Calculated properties

When the (110) surface of Sc5ZrAu4 (P4/mmm) (7.0 Å film) is calculated with HISS, the calculated band gap is 0.00 eV.